## mercury indium gallium selenide (HgInGa$_4$Se$_8$) (#111)
PET-OMAD-S (machine-learned potential) results
elastic stiffness c44: 23.00 GPa
Poisson's ratio ν$_H$ in the Hill approximation: 0.268
longitudinal sound velocity v$_l$ (polycrystalline): 3.306 km s⁻¹
transverse acoustic velocity v$_T$ in polycrystalline form: 1.862 km s⁻¹
Debye temperature from elastic constants: 209.8 K

## Tl6WO12 (R-3)
mTASK results
median optical transition energy: 5.346 eV

## chromium tantalum vanadium boride (CrTa$_4$VB$_6$) (#10)
GGA-PBEsol results
bulk modulus: 263 GPa

## In$_4$Ga$_2$N$_3$As$_3$ (#115)
r2SCAN meta-GGA results
E$_{form}$: -0.1 eV per atom

## ZrSn$_2$S$_2$Se$_4$ (#8)
PET-OMat-S+D3(BJ) (machine-learned potential) results
lowest optical phonon frequency at Γ (imaginary shown as negative): 36.25 cm-1

## scandium gold oxide (ScAu$_2$O$_4$) (#88)
MACE-MPA-0 (machine-learned potential) results
E$_{form}$: -1.4 eV per atom

## Ba3Fe2O5 (Immm)
GGA-PBEsol results
density of electronic states g(E) within roughly 0.2 eV on either side of the Fermi level: 0.533 states/eV per atom
DOS spin polarization near E$_F$: -70.17 %
maximum spin magnetic moment on a single atom: 2.483 μB

## LaZr (Pm-3m), on the lattice of LaIn
r2SCAN meta-GGA results
⟨d$_{NN}$⟩: 3.427 angstrom
⟨d$_{NN}$⟩ (Zr site, 8-fold coordination): 3.427 angstrom